First-principles data

Measurements on MgTiO3 (R-3) find a band gap of 3.7 eV (geikielite). r2SCAN0 gives ilmenite MgTiO3 a calculated VBM–CBM gap of 6.33 eV.
GGA-PBEsol predicts that Fr2K3I2Br3 (C2/m) (remark: without LO-TO splitting) has a highest Γ-point phonon frequency of 148 cm-1.
r²SCAN predicts that ordered Ga0.25Al0.75P (P3m1) (at the lattice parameters of GaAl3As4) has a static relative permittivity of 10.9.
HSEsol predicts that Na2GeN2 (I4/mmm) has a calculated VBM–CBM gap of 1.43 eV.